DFT results

Crystal; Symmetry; Case; Functional; Remark; Directional harmonic mean hole mass ⟨1/mh*⟩⁻¹ [mₑ]
HfSn4S10; C2/m; sheet, 2 layers; optB88-vdW; doubtful: the k-mesh, or the interpolation on it, may be too coarse; 2.098